Calculated properties

orthorhombic ZnSiN2 [Pna21], -1% uniaxial strain along [001] by LDA -> average electron effective mass 0.36 m0
rhombohedral octalithium stannate [R3̄] by PBE -> average electron effective mass 0.62 m0
orthorhombic bismuth selenide [Pnma], -4.5% equibiaxial strain in (010) by LDA -> average electron effective mass 0.21 m0 [expt.: unstrained Bi2Se3 (R-3m): electron mass 0.16 m_e (density-of-states, from transport, extrapolated to band edge)]
rhombohedral LiAgTaNbO₆ [R3] by r2SCAN -> average electron effective mass 1.36 m0
rhombohedral Li₂TaNbO₆ [R3], -1% equibiaxial strain in (0001) by PBEsol (remark: doubtful) -> average electron effective mass 1.23 m0
tetragonal HfSn₃O₆ [P4/mmm] by PBEsol -> average electron effective mass 0.25 m0
Na2TaNbO6 [R3] by LDA -> average electron effective mass 0.69 m0
ScSi2NbO8 [I-4m2], -2.4% biaxial strain in the (110) plane by LAK -> average electron effective mass 1.93 m0
rhombohedral Mg₂HfGeO₆ [R3] by PBEsol -> average electron effective mass 0.48 m0
InGa3Se2S2 [P3m1] by revTPSS -> average electron effective mass 0.15 m0
TaNbV2O10 [Pm] by PBEsol -> average electron effective mass 1.29 m0
Mo₂SeS₃, atomically thin sheet, -2.4% uniaxial strain along the shortest lattice vector by GLLB-SC -> average electron effective mass 0.65 m0
rhombohedral GeBi₂Te₄ [R3̄m], under 4.5 GPa by PBE (remark: doubtful: the gap is so narrow that the bands may be inverted) -> average electron effective mass 0.04 m0
orthorhombic Mg₃Zr₂O₇ [Cmc2₁] by PBEsol (remark: doubtful) -> average electron effective mass 2.77 m0
orthorhombic SnSi₂O₆ [C222] by PBEsol -> average electron effective mass 0.62 m0
norsethite BaMgC₂O₆ [R3̄c], under 12 GPa by PBE -> average electron effective mass 1.01 m0
monoclinic Sc₃Ga₂N₅ [C2/m] by PBEsol -> average electron effective mass 0.40 m0
α-lead fluoride [Pnma], +1.2% equibiaxial strain in (001) by GLLB-SC -> average electron effective mass 0.82 m0
monoclinic ZrTiCl₈ [P2], +0.5% equibiaxial strain in (001) by r2SCAN+D3(BJ) (remark: doubtful) -> average electron effective mass 5.75 m0
Mg3ZnSe4 [C2/m] by PBEsol -> average electron effective mass 0.26 m0
monoclinic Ga₂AlBAs₄ [Pm], uniaxial [100] strain of +1.5% by PBE -> average electron effective mass 0.19 m0
monoclinic LiAgP₂Se₆ [C2] by PBE -> average electron effective mass 0.54 m0
monoclinic GePSe₃ [C2/m] by PBE -> average electron effective mass 0.20 m0
GeSiO4 [C2] by LDA -> average electron effective mass 0.62 m0